| Crystal | System | Functional | Activation energy for migration [eV] |
|---|---|---|---|
| weberite-type TaLa3O7 | migration of the La vacancy, ion charge: 3, path: the easiest | HSE06 on a learned potential's paths | 1.71 |